{"compound": "MgB2I8", "space_group": "P-3m1", "method": "optB88-vdW", "calculated smallest direct gap [eV]": 0.896}
{"compound": "Pd4GeSi", "space_group": "P-6m2", "method": "GGA-PBE", "density of states within about 0.2 eV of the Fermi level [states/eV per atom]": 0.499}